| Formula | Space group | Case | Method | Remark | Result |
|---|---|---|---|---|---|
| cubic FeAgRb$_2$F$_6$ | Fm$\bar{3}$m, cubic | - | revTPSS | not the ground state | maximum local spin moment 4.130 μB |
| orthorhombic VCaO$_3$ | Pnma, orthorhombic | (1 0 0) surface plane, film 8.0 angstroms in thickness | PBEsol | - | density of states within about 0.4 eV of the Fermi energy 0.409 states/eV per atom; spin polarisation in the vicinity of the Fermi level 39.91 %; maximum local spin moment 0.869 μB |
| hP12-WB$_2$ | P6$_3$/mmc, hexagonal | substitutional S on the B site (S$_{B}$) (site 3 of 3), sublattice concentration 1/32 | r²SCAN | - | substitution energy E$_{sub}$ 3.2 eV |
| orthorhombic AuKSe | Cmcm, orthorhombic | substitutional Hg on the Au site (Hg$_{Au}$), sublattice concentration 1/8 | evGW@r2SCAN | - | theoretical energy gap between occupied and unoccupied states 1.583 eV |
| MgY6Ru5 | Immm | (001) surface, 14.4 Å film | MACE-MPA-0 (machine-learned potential) | - | surface formation energy 1.3 J/m2 |
| tetragonal AgAuScY | P4mm, tetragonal | - | r²SCAN | - | density of states within about 0.2 eV of the Fermi energy 0.630 states/eV per atom; avg. Fermi velocity v$_F$ 5.001 10⁵ m/s |
| orthorhombic RuN$_2$ | Pnnm, orthorhombic | substitutional B on the N site (B$_{N}$), sublattice concentration 1/16 | BEEF-vdW | doubtful: it includes the strain energy of another functional's geometry | substitution energy E$_{sub}$ -0.1 eV |
| Mg4S3Te | P-4m2 | - | r2SCAN50 | - | E$_{onset}$ (α = 10 μm⁻¹) 6.843 eV; reflectance at 589 nm 9.765 %; real part of the complex refractive index at 589 nm 1.909; optical extinction coefficient at a wavelength of 589 nm 0.000; real part of the complex refractive index at 193 nm 2.474; optical extinction coefficient at a wavelength of 193 nm 0.078 |
| MgCe2Ni2 | P4/mbm | (100) surface, 3.7 Å film | PBEsol+SOC | - | magnetic moment 0.4 Bohr magnetons per atom |
| Ga$_{10}$PdLa$_2$ | - | (101)-cut slab, ~13 Å thick, indexed on the ordered crystal's axes, outermost Ga replaced by Ge | HSE06 | - | work function 4.1 eV |
| monoclinic InSc$_2$Y$_3$N$_6$ | C2/m, monoclinic | - | r2SCAN+D3(BJ) | doubtful | m$_e$* 0.34 m_e |
| trigonal Sn$_6$CuAu$_3$Pd$_2$ | P$\bar{3}$m1, trigonal | (10$\bar{1}$0) surface plane, film 3.6 angstroms in thickness | r²SCAN | - | mean NN distance 2.633 angstrom; vertical distance between the film's topmost and bottommost nuclei 2.405 angstrom; minimum interatomic distance 2.578 angstrom |
| CsNiI3 | P63/mmc | (10-10) surface, 6.8 Å film | LDA+U+SOC | not the ground state; doubtful: the cells may be in different spin or electronic states, so their differences needn't come from the stated change | maximum on-site orbital magnetic moment (absolute value) 0.088 μB |
| trigonal InSbSe$_3$ | P3m1, trigonal | 2D slab, layer count 2 | HSE06+D3 | doubtful | ionization potential (IP) 5.1 eV |
| tetragonal Ni$_2$CoTi | P4/mmm, tetragonal | substitutional Fe on the Ni site (Fe$_{Ni}$), sublattice concentration 1/16 | PET-OMat-S (machine-learned potential) | - | substitution energy E$_{sub}$ 0.6 eV |
| tetragonal In$_5$AgTe$_8$ | P$\bar{4}$2m, tetragonal | substitutional As on the Te site (As$_{Te}$) (next to 3 In), sublattice concentration 1/16 | r²SCAN | - | unit cell dimension a 6.201 angstrom; lattice constant c 12.86 angstrom; ⟨d$_{NN}$⟩ (dopant site, 3-fold coordination) 2.625 angstrom; ΔV/V (per-atom volumes) -1.929 % |
| HfNb2TiO8 | Pm | F substituting for O (site 4 of 8), 1 in 16 | PBEsol | doubtful | substitution energy E$_{sub}$ 0.8 eV |
| orthorhombic MoP$_2$ | Cmc2$_1$, orthorhombic | substitutional Gd on the Mo site (Gd$_{Mo}$), sublattice concentration 1/12 | HSE06 | - | density of states within about 0.4 eV of the Fermi energy 0.156 states/eV per atom; spin polarisation in the vicinity of the Fermi level -5.41 %; net spin magnetisation per cell 7.601 μB; maximum local spin moment 7.057 μB |
| BaCuSn2 | Cmcm | (001) surface, 4.6 Å film | vdW-DF-C09 | - | surface formation energy 0.9 J/m2 |
| tetragonal Al$_5$CoRh$_4$ | P4/mmm, tetragonal | (1 0 1) surface plane, film 11.6 angstroms in thickness | LDA | doubtful: it includes the strain energy of another functional's geometry | surface formation energy 3.2 J/m2 |
| UV2O6 | P-31m | In substituting for V, 1 in 6 | LDA+U | doubtful | density of states within about 0.4 eV of the Fermi energy 0.436 states/eV per atom; spin polarisation in the vicinity of the Fermi level 82.89 % |
| monoclinic Ga$_2$In$_2$N$_3$As | Cm, monoclinic | (0 1 0) surface plane, film 6.8 angstroms in thickness | PET-OMat-S (machine-learned potential) | - | surface formation energy 0.5 J/m2 |
| hexagonal HfBaAs$_2$ | P6$_3$/mmc, hexagonal | - | HSE06 | - | density of states within about 0.2 eV of the Fermi energy 0.105 states/eV per atom |
| triclinic SnK$_2$SeTe | P$\bar{1}$, triclinic | neutral Sn-on-Se antisite (Sn$_{Se}$), 30-atom cell, chemical potentials of the pure elements | r²SCAN | - | formation energy E$_f$ 3.6 eV |